{"compound": "Zr substituting for Ni at the Σ5 (310)[001] symmetric tilt grain boundary in CsCl-type NiAl", "system": "one Zr atom per 0.52 nm² of boundary, pulled along its normal at 0 K with the lateral lattice held, 112-site bicrystal 5.7 Å across at its narrowest with boundaries 13 Å apart", "method": "r2SCAN meta-GGA", "remark": "not checked against measurements", "ideal tensile strength change vs. pristine GB [%]": -13.3}
{"compound": "fcc Cu Σ5(310)[001] symmetric tilt grain boundary with substitutional Ag", "system": "40-site bicrystal (narrowest width 3.6 Å, GBs 12 Å apart) with one Ag per 0.20 nm² of GB, stretched normal to the GB plane at 0 K with the lateral cell vectors frozen", "method": "RPBE", "remark": "not checked against measurements; too small to tell from the scatter between runs", "ideal tensile strength change vs. pristine GB [%]": -1.1}